[HSE06] K2Pt4SeS5 (Cm): mean electron effective mass = 0.45 m_e
[LDA] ordered In0.6Ga0.4N (I-4m2) (remark: doubtful: the gap is so narrow that the bands may be inverted): mean electron effective mass = 0.03 m_e
[MS-PBEl] strontium bismuth oxide SrBi2O6 (P-31m): mean electron effective mass = 0.42 m_e
[r2SCAN] Zr6MoWN12 (Cm): mean electron effective mass = 0.95 m_e